| compound | symmetry | system | functional | result |
|---|---|---|---|---|
| BaPd$_{2}$Bi$_{2}$ | P4/mmm | - | vdW-DF-cx | calculated energy band gap 0.00 eV |
| NiAgIn$_{4}$ | I422 | - | SevenNet-0 (machine-learned potential) | E$_{f}$ -0.05 eV atom⁻¹ |
| ZrGa2-type TiAl$_{2}$ | - | -1.2% uniaxial strain along [100] | PW91 | DOS near E$_{F}$ (about ±0.2 eV) 0.436 states/eV per atom |
| β-CuCl | - | -1% uniaxial strain along [1-100] | PET-OMat-S+D3(BJ) (machine-learned potential) | energy difference ΔE with respect to the unstrained lattice 0.136 meV per atom; uniaxial stress (tension positive) -0.222 GPa |